Computed values

HSE06 run on ZnAl2SeTe3 (P1), Al-site Ga (Ga(Al)) (site 2 of 2), 10% Ga doping finished: lattice constant a = 5.944 angstrom, length of lattice vector b = 5.959 angstrom, length of lattice vector c = 7.135 angstrom, average of the 4 shortest interatomic distances from the doping site = 2.590 angstrom, relative change in mean atomic volume = -0.036 %
r²SCAN+D3(BJ) run on Bi3SbSeTe5 (R3m), Se-site I (I(Se)), 1/4 substitution finished: lattice constant a = 4.371 angstrom, length of lattice vector c = 61.69 angstrom, average of the 3 shortest interatomic distances from the doping site = 3.211 angstrom, relative change in mean atomic volume = 2.101 %
r2SCAN run on ilmenite CdSnO3 (R-3), Sn-site Fe (Fe(Sn)), 1/8 substitution finished: lattice constant a = 5.441 angstrom, length of lattice vector c = 15.00 angstrom, average of the 6 shortest interatomic distances from the doping site = 1.972 angstrom, relative change in mean atomic volume = -1.407 %
SCAN+rVV10 run on HgGe2S2(11-20) (R-3m), 3.6 Å thick layer finished: E_vac − E_VBM = 5.4 eV